DFT results

Crystal; Space group; Case; Functional; Debye characteristic temperature from elastic data [K]
CdCu2I4; I-42m; -; GGA-PBEsol; 140.0
LaTlS2; R-3m; on the lattice of LaTlSe2; GGA-PBEsol; 190.7
Cd4ZnSeTe4; I-4m2; -; GGA-PBEsol; 174.3
Hf2PtSi2; Immm; -; GGA-PBEsol; 378.4
ordered Mg0.2Cd0.8Se; I-4; -; GGA-PBEsol; 188.8
LuNi2TaO6; R3; -; r2SCAN meta-GGA; 443.6
KGaPbS4; I-4; -; GGA-PBEsol; 163.7
CdGa2S2Se2; P1; on the lattice of MnGa2S2Se2; GGA-PBEsol; 253.7
ordered Sn0.5Ge0.3Si0.2; Imm2; -; PET-MAD-S 1.6 (machine-learned potential); 252.3
CsAgSe; Cmcm; -; r2SCAN meta-GGA; 111.1
ordered Cd0.5Hg0.5Te; P4/mmm; -; GGA-PBEsol; 181.8
HfIr; P4/mmm; on the lattice of NbIr; r2SCAN meta-GGA; 255.6
TiNiSi3; Cmmm; -; GGA-PBEsol; 582.8
Sc2TiIn; P4/mmm; on the lattice of Sc2ZrIn; GGA-PBEsol; 322.0
MgInAlTe4; I-4; -; DFT-LDA; 190.7
Cs2MgI4; P2_1/m; -; GGA-PBEsol; 81.21